{"compound": "cubic BaSnO3(100) covered by hexagonal V2AlC(0001)", "method": "r2SCAN+rVV10 with HSE06 band edges", "remark": "this method failed a lab check: a barrier's change between two metals on one substrate", "electron barrier [eV]": -0.884, "hole barrier [eV]": 3.47}
{"compound": "film of Mo(110) on Al-terminated LiAlO2(101)", "method": "r2SCAN+rVV10 with HSE06 band edges", "electron barrier [eV]": 2.89}
{"compound": "Ba/InGaAs2(001) stack", "method": "r2SCAN with HSE06 band edges", "remark": "this method failed a lab check: a barrier's change between two contacts on one III–V crystal; this method failed a lab check: a barrier's change between two nitrides or other such compounds on Si or Ge", "electron barrier [eV]": -0.0609, "hole barrier [eV]": 0.580}
{"compound": "cubic AlAs(110) covered by hexagonal Nb3Se4(10-10)", "method": "r2SCAN+rVV10 with HSE06 band edges", "remark": "this method failed a lab check: a barrier's change between two metals on one substrate", "electron barrier [eV]": 1.10, "hole barrier [eV]": 0.884}
{"compound": "monoclinic Y2GeO5(110) covered by cubic Al(100)", "method": "r2SCAN+rVV10 with HSE06 band edges", "remark": "this method failed a lab check: a barrier's change between two metals on one substrate", "electron barrier [eV]": 1.48, "hole barrier [eV]": 4.38}
{"compound": "Rh(100) contact to 1L-MoS2", "method": "r2SCAN+rVV10 with HSE06 band edges", "remark": "this method failed a lab check: a barrier's change between two contacts, against spectra", "electron barrier [eV]": 0.880, "hole barrier [eV]": 1.20}
{"compound": "film of Sb(0001) on NaTaO3(001)", "method": "r2SCAN+rVV10 with HSE06 band edges", "electron barrier [eV]": 0.628}
{"compound": "cubic LaAlO3(110) covered by cubic Pt(110)", "method": "r2SCAN+rVV10 with HSE06 band edges", "remark": "this method failed a lab check: a barrier's change between two metals on one substrate", "electron barrier [eV]": 2.23, "hole barrier [eV]": 2.64}
{"compound": "La/GaP(001) stack", "method": "r2SCAN with HSE06 band edges", "remark": "this method failed a lab check: a barrier's change between two contacts on one III–V crystal; this method failed a lab check: a barrier's change between two nitrides or other such compounds on Si or Ge", "electron barrier [eV]": 0.766, "hole barrier [eV]": 1.47}
{"compound": "tetragonal Ba2OTe(001) covered by cubic HoHg(110), fit 2", "method": "r2SCAN+rVV10 with HSE06 band edges", "remark": "this method failed a lab check: a barrier's change between two metals on one substrate; 4f levels left out", "electron barrier [eV]": 0.270, "hole barrier [eV]": 2.15}
{"compound": "α-FeSi2/Ge(001) stack", "method": "r2SCAN with HSE06 band edges", "electron barrier [eV]": 0.559, "hole barrier [eV]": 0.0941}
{"compound": "Pm-3m VRh3(110) on Pnma Na2S5(011)", "method": "r2SCAN+rVV10 with HSE06 band edges", "remark": "this method failed a lab check: a barrier's change between two metals on one substrate", "electron barrier [eV]": 1.12, "hole barrier [eV]": 1.66}
{"compound": "cubic BaF2(111) covered by cubic PrHg(110)", "method": "r2SCAN+rVV10 with HSE06 band edges", "remark": "this method failed a lab check: a barrier's change between two metals on one substrate; 4f levels left out", "electron barrier [eV]": 2.34, "hole barrier [eV]": 6.49}
{"compound": "hexagonal CdSe(10-10) covered by tetragonal NbP(103)", "method": "r2SCAN+rVV10 with HSE06 band edges", "remark": "this method failed a lab check: a barrier's change between two metals on one substrate", "electron barrier [eV]": 0.175, "hole barrier [eV]": 1.28}
{"compound": "orthorhombic Rb2PtS2(001) covered by cubic Ta3Al2C(100)", "method": "r2SCAN+rVV10 with HSE06 band edges", "remark": "this method failed a lab check: a barrier's change between two metals on one substrate", "electron barrier [eV]": 0.625, "hole barrier [eV]": 1.78}
{"compound": "tetragonal NiF2(100) covered by orthorhombic V3B4(001)", "method": "r2SCAN+rVV10 with HSE06 band edges", "remark": "this method failed a lab check: a barrier's change between two metals on one substrate", "electron barrier [eV]": 2.12, "hole barrier [eV]": 3.87}